Simulation summary

* h-boron nitride [P6_3/mmc], Be_B-Be_B complex, at the measured lattice, charge 0, spin 1, about C1 symmetry: DD-PBE0 on HSE06 geometries combined contribution of all boron atoms to the net spin magnetisation -0.02 electrons, combined contribution of all beryllium atoms to the net spin magnetisation 0.02 electrons, combined contribution of all nitrogen atoms to the net spin magnetisation 1.99 electrons